{"compound": "wurtzite GaN", "space_group": "P63mc", "system": "Sc on Ga's site next to a vacancy of Ga, charge -3", "method": "r2SCAN", "atoms-in-molecules (AIM) charge of one nitrogen atom 3.5 Å from the defect's center [e]": -1.67, "atoms-in-molecules (AIM) charge of one gallium atom 3.8 Å from the defect's center [e]": 1.60, "atoms-in-molecules (AIM) charge of one gallium atom 4.1 Å from the defect's center [e]": 1.61, "Ga Bader charge (mean of 2 atoms, 4.4 Å from defect centre) [e]": 1.60}